pristine (111) facet of Ni, ordered monolayer of the alkyne C8H6 (R-C≡CH → RCC* + ½ H2, R = phenyl), areal density 3.21 nm⁻², 1-molecule supercell
functional: r2SCAN+rVV10 on rev-vdW-DF2 geometries
remark: not checked against measurements; uncertain by about 0.2 μB
change in the ferromagnetic slab's spin moment on coating: -1.2 μB per molecule

pristine (0001) facet of Co, ordered monolayer of the thiol C18H38S (R-SH → RS* + ½ H2, R = octadecyl), areal density 3.81 nm⁻², 1-molecule supercell
functional: BEEF-vdW on rev-vdW-DF2 geometries
remark: not checked against measurements; uncertain by about 0.2 μB
change in the ferromagnetic slab's spin moment on coating: -0.4 μB per molecule